First-principles data

Formula  Space group  Case  Theory  Remark  Result
orthorhombic CsLu<sub>2</sub>F<sub>7</sub>  Cmmm  -  r²SCAN  -  highest zone-centre vibration of the computed cell 503.7 cm⁻¹
L10 MnPd  P4/mmm  -2.25% uniaxial strain along [110]  PET-OMat-S (machine-learned potential)  doubtful: it relaxed to a cell whose proportions differ from the given one's by over 8%  highest zone-centre vibration of the computed cell 204.1 cm⁻¹; energy relative to the unstrained cell -0.373 meV/atom; uniaxial stress, positive in tension 0.561 GPa
orthorhombic BaYAgS<sub>2</sub>Te  Cmcm  -  GGA-PBEsol  -  highest zone-centre vibration of the computed cell 262.9 cm⁻¹
tetragonal ordered Mg<sub>0.5</sub>Zn<sub>0.5</sub>O  I-42d  -  GGA-PBEsol  -  highest zone-centre vibration of the computed cell 539.6 cm⁻¹